{"compound": "α-Si3N4", "system": "(10-10) facet", "expt.": "Si3N4 (phase not stated): mean surface energy = 1.8 J/m² (clean powder)", "method": "r2SCAN+rVV10", "remark": "may be polar", "surface energy [J/m2]": 3.1}
{"compound": "ZrBaSi3O9", "space_group": "P-6c2", "system": "(10-12) facet", "method": "DFT (r2SCAN)", "surface energy [J/m2]": 1.4}
{"compound": "AgSb2F12", "space_group": "P-1", "system": "(001) facet", "method": "r2SCAN+rVV10", "surface energy [J/m2]": 0.1}
{"compound": "CaIrSn2", "space_group": "Cmcm", "system": "(170) surface", "method": "DFT (r2SCAN)", "surface energy [J/m2]": 0.9}
{"compound": "double perovskite NbScBa2O6", "system": "(110) facet", "method": "DFT (r2SCAN)", "surface energy [J/m2]": 1.3}
{"compound": "Sm2FeGe4", "space_group": "Amm2", "system": "(115) surface", "method": "DFT (r2SCAN)", "surface energy [J/m2]": 1.1}
{"compound": "half-Heusler NiMnSb", "space_group": "F-43m", "system": "(111) facet", "method": "DFT (r2SCAN)", "surface energy [J/m2]": 1.4}
{"compound": "MnFeCo2", "space_group": "P4/mmm", "system": "(310) surface", "method": "DFT (r2SCAN)", "surface energy [J/m2]": 2.7}
{"compound": "TaAu2", "space_group": "P6/mmm", "system": "(20-21) surface", "method": "DFT (r2SCAN)", "surface energy [J/m2]": 1.8}
{"compound": "Al6Fe", "space_group": "Cmcm", "system": "(201) facet, spin-unpolarized", "method": "DFT (r2SCAN)", "surface energy [J/m2]": 1.4}
{"compound": "CaNaP", "space_group": "P-62m", "system": "(10-10) facet", "method": "DFT (r2SCAN)", "surface energy [J/m2]": 0.8}
{"compound": "FeZnBa2LiN3", "space_group": "Cc", "system": "(010) facet", "method": "DFT (r2SCAN)", "surface energy [J/m2]": 0.7}